Computed values

Q: What does PET-OMat-S (machine-learned potential) give for TaTiAl2 (P4/mmm) ((1,1) superlattice)?
A: The elastic stiffness c44 is 113.5 GPa, the Poisson's ratio (Voigt–Reuss–Hill average) is 0.273, the vL (polycrystal) is 5.574 km/s, the S-wave velocity of the polycrystalline material is 3.114 km/s and the ΘD (elastic) is 405.2 K.

Task: estimate the PET-OMAD-S (machine-learned potential) result for beta-HgS (F-43m).
Answer: arithmetic mean of the Voigt and Reuss shear moduli 13.85 GPa, Hill-averaged Young's modulus 38.51 GPa, elastic stiffness c11 67.40 GPa, elastic stiffness c12 53.93 GPa, elastic stiffness c44 22.35 GPa and largest normal-mode wavenumber at the simulation cell's Brillouin-zone center 269.6 cm^-1
As measured, it has a C11 of 81.3 GPa (β, 300 K), a C12 of 62.2 GPa (cubic) and a C44 of 26.4 GPa (β, 300 K).